Formula, Symmetry, Case, Method, Result
Ti3V2N4, C2/m, "(001) surface, 12.4 Å film", HSE12s, work function Φ 4.0 eV
NiCoLaP₂, -, "(100) slab, with a thickness of about 8 Å", GGA-PBEsol, density of states within about 0.2 eV of the Fermi energy 0.632 states/eV per atom; largest single-site spin moment (m_max) 0.000 μ_B
ordered Cu₂CdSiTe₀.₅Se₃.₅, "Cm, no. 8", -, PET-MAD-S 1.6 (machine-learned potential), compression modulus 56 GPa
NiPd₅(101̄0) surface, "R32, no. 155", t_film = 5.4 Å, GGA-PBEsol, density of states within about 0.2 eV of the Fermi energy 1.864 states/eV per atom; spin polarisation in the vicinity of the Fermi level -54.12 %; largest single-site spin moment (m_max) 1.069 μ_B